Computed values

At the DFT (PBEsol) level, Pt5PbP (P4/mmm, tetragonal) shows a volume of 16.2 Å3/atom.
At the DFT-LDA level, a substitutional silver impurity at the iron site (AgFe) in K2FeGeTe4 (I-42m, tetragonal) (1 in 4) shows a total spin moment ms of the cell of 13 μB and a largest local magnetic moment (spin contribution) of 3.374 μB.
At the r2SCAN+rVV10 level, VFe2C (Pna21, orthorhombic) (remark: doubtful) shows a formation energy of -0.08 eV atom⁻¹.
At the PBEsol+DMFT level, Cu substituting for Co in CoWP2 (P63/mmc) (1 in 8) shows a max. long-lived d moment (PM state) of 0.108 μB and a maximum short-time (τ = 0) d-shell moment of 1.311 μB.
According to r2SCAN meta-GGA, a neutral Al-on-Zr antisite in ZrGaAl2 (I4/mmm) (36-atom cell) has a density of states within about 0.4 eV of the Fermi energy of 0.296 states/eV per atom.
According to DFT (PBEsol), a substitutional molybdenum impurity at the platinum site (MoPt) in CaF2-type PtAl2 (1 in 16) has a substitutional energy of 4.35 eV.
At the DFT-LDA level, a neutral vacant carbon site (VC) (site 2 of 2) in Y3MoC3 (Cmcm, orthorhombic) (28-atom cell) shows a density of states within about 0.4 eV of the Fermi energy of 0.560 states/eV per atom.
At the DFT (PBEsol) level, neutral carbon in an interstitial position (C_i) in CaLa4Te5 (I4/m, tetragonal) (30-atom cell) shows a density of states within about 0.4 eV of the Fermi energy of 0.490 states/eV per atom.
According to r2SCAN meta-GGA, Y6PtTe3S2 (C2/m, monoclinic) has a density of states within about 0.4 eV of the Fermi energy of 0.422 states/eV per atom.
According to SevenNet-l3i5 (machine-learned potential), LaHS2 (P21/m, monoclinic) has a lowest zone-centre optic mode frequency (negative when imaginary) of 61.41 1/cm.
According to r2SCAN meta-GGA, Hf3Si2 (P4/mbm, tetragonal) has a lattice parameter along the a axis of 7.003 angstrom and a length of lattice vector c of 3.658 angstrom. When it is measured, a = 7 Å (U3Si2 type).
At the MEAM (force field) level, a (100) slab of CoNi3 (Imm2, orthorhombic) (6.1 Å film) shows a surface energy per unit area of 1.99 J m⁻².